Computed values

Within r2SCAN+rVV10//rev-vdW-DF2, the conversion of surface-bound MoO2I2 and AlH2 into surface-bound AlH2I and MoO2I on Mo(110) (remark: the same calculation in rev-vdW-DF2 missed its lab check; no saddle, and the path may rise further) is found to have an energy of the proposed path's top above the separately adsorbed reactants of 1.22 eV.